First-principles data

* GeLi2SSe2 in Cmc21, orthorhombic: the study of doping limits (r2SCAN+rVV10, against HSE06's band edges) E_CBM − E_pin for n-type doping 0.67 eV
* Li7Na2Sb3 in P-3m1, trigonal: the study of doping limits (r2SCAN, against HSE06's band edges) E_CBM − E_pin for n-type doping 0.25 eV
* In2O5Si in P21/c, monoclinic: the study of doping limits (r2SCAN, against HSE06's band edges) E_CBM − E_pin for n-type doping -0.74 eV, p-type doping limit above the VBM 1.53 eV
* GaInN2 in Pna21, orthorhombic: the study of doping limits (r2SCAN, against HSE06's band edges) E_CBM − E_pin for n-type doping -1.89 eV, p-type doping limit above the VBM 0.13 eV